1. Hg2Ge2As3P in C2: r²SCAN+rVV10 mass density 6.86 g cm⁻³, energy above the lowest-energy combination of other phases 44 meV atom⁻¹, crystal binding energy relative to isolated atoms 2.78 eV atom⁻¹, D(E_F) 0.00 per eV per atom
2. filled skutterudite SrFe4Sb12: r2SCAN meta-GGA mass density 7.50 g cm⁻³, energy above the lowest-energy combination of other phases 41 meV atom⁻¹, crystal binding energy relative to isolated atoms 3.10 eV atom⁻¹, D(E_F) 0.28 per eV per atom
3. Hf6Ni16Ge7 in Fm-3m: r2SCAN meta-GGA mass density 11.01 g cm⁻³, energy above the lowest-energy combination of other phases -29 meV atom⁻¹, crystal binding energy relative to isolated atoms 5.42 eV atom⁻¹, D(E_F) 0.52 per eV per atom
4. Mg7Ga in Fm-3m: r2SCAN meta-GGA mass density 2.31 g cm⁻³, energy above the lowest-energy combination of other phases 51 meV atom⁻¹, crystal binding energy relative to isolated atoms 1.86 eV atom⁻¹, D(E_F) 0.38 per eV per atom
5. PrCo12B6 in R-3m: r2SCAN meta-GGA mass density 8.03 g cm⁻³, energy above the lowest-energy combination of other phases -5 meV atom⁻¹, D(E_F) 0.54 per eV per atom
6. AgZnInTe3 in Cm: r²SCAN+rVV10 mass density 5.88 g cm⁻³, energy above the lowest-energy combination of other phases 14 meV atom⁻¹, crystal binding energy relative to isolated atoms 2.88 eV atom⁻¹
7. InSbSe in Pnma: rev-vdW-DF2 mass density 5.76 g cm⁻³, energy above the lowest-energy combination of other phases 26 meV atom⁻¹
8. Ti3Cu4Ga4 in Immm: r2SCAN meta-GGA mass density 7.21 g cm⁻³, energy above the lowest-energy combination of other phases 23 meV atom⁻¹, crystal binding energy relative to isolated atoms 4.06 eV atom⁻¹, D(E_F) 0.45 per eV per atom
9. YInSe3 in R3m: r²SCAN+rVV10 mass density 5.12 g cm⁻³, energy above the lowest-energy combination of other phases 26 meV atom⁻¹, crystal binding energy relative to isolated atoms 4.43 eV atom⁻¹
10. AgGe2As3 in Cc: r2SCAN meta-GGA mass density 5.53 g cm⁻³, energy above the lowest-energy combination of other phases 73 meV atom⁻¹, crystal binding energy relative to isolated atoms 3.19 eV atom⁻¹, D(E_F) 0.05 per eV per atom
11. SrCu2O2 in I4_1/amd: r²SCAN+U mass density 5.64 g cm⁻³, energy above the lowest-energy combination of other phases -11 meV atom⁻¹ [observed: density 5.51 g/cm³ (single crystal, direct density measurement)]
12. Sc3AgGa2 in P-3m1: r2SCAN meta-GGA mass density 5.52 g cm⁻³, energy above the lowest-energy combination of other phases 28 meV atom⁻¹, crystal binding energy relative to isolated atoms 3.98 eV atom⁻¹, D(E_F) 0.61 per eV per atom
13. PrBi2O4Br in P4/mmm: r²SCAN+rVV10 mass density 8.10 g cm⁻³, energy above the lowest-energy combination of other phases -74 meV atom⁻¹
14. barium zirconium borate (BaZr(BO3)2) in R-3c: r²SCAN+rVV10 mass density 4.43 g cm⁻³, energy above the lowest-energy combination of other phases -10 meV atom⁻¹, crystal binding energy relative to isolated atoms 7.01 eV atom⁻¹
15. Y6C3Te2 in C2/m: r2SCAN meta-GGA mass density 5.30 g cm⁻³, energy above the lowest-energy combination of other phases -9 meV atom⁻¹, crystal binding energy relative to isolated atoms 5.65 eV atom⁻¹, D(E_F) 0.30 per eV per atom
16. Dy3GaTe2 in C2/m: r2SCAN meta-GGA mass density 7.96 g cm⁻³, energy above the lowest-energy combination of other phases 13 meV atom⁻¹, D(E_F) 0.22 per eV per atom
17. Cu2CdGeTe3S in Cm: r²SCAN+rVV10 mass density 5.85 g cm⁻³, energy above the lowest-energy combination of other phases 34 meV atom⁻¹, crystal binding energy relative to isolated atoms 3.29 eV atom⁻¹
18. GeSi2O6 in C2/c: r2SCAN meta-GGA mass density 2.97 g cm⁻³, energy above the lowest-energy combination of other phases 42 meV atom⁻¹, crystal binding energy relative to isolated atoms 5.94 eV atom⁻¹
19. KIr2Sb2 in I4/mmm: r²SCAN+rVV10 mass density 8.97 g cm⁻³, energy above the lowest-energy combination of other phases 40 meV atom⁻¹, crystal binding energy relative to isolated atoms 4.66 eV atom⁻¹, D(E_F) 0.33 per eV per atom
20. NaSn4S8 in F-43m: r²SCAN+rVV10 mass density 4.06 g cm⁻³, energy above the lowest-energy combination of other phases 71 meV atom⁻¹, crystal binding energy relative to isolated atoms 3.62 eV atom⁻¹, D(E_F) 0.25 per eV per atom
21. ordered MgSe0.5S0.5 in P-4m2: r²SCAN+rVV10 mass density 2.74 g cm⁻³, energy above the lowest-energy combination of other phases 48 meV atom⁻¹, crystal binding energy relative to isolated atoms 3.89 eV atom⁻¹
22. russellite bismuth tungsten oxide: r2SCAN meta-GGA mass density 9.28 g cm⁻³, energy above the lowest-energy combination of other phases -44 meV atom⁻¹, crystal binding energy relative to isolated atoms 5.13 eV atom⁻¹ [observed: density 9.5 g/cm³]
23. Zr4AsTe5 in C2/m: r²SCAN+rVV10 mass density 6.55 g cm⁻³, energy above the lowest-energy combination of other phases 23 meV atom⁻¹, crystal binding energy relative to isolated atoms 5.04 eV atom⁻¹, D(E_F) 0.37 per eV per atom
24. BiIn2Te3 in Immm: r²SCAN+rVV10 mass density 7.19 g cm⁻³, energy above the lowest-energy combination of other phases 58 meV atom⁻¹, crystal binding energy relative to isolated atoms 2.85 eV atom⁻¹, D(E_F) 0.45 per eV per atom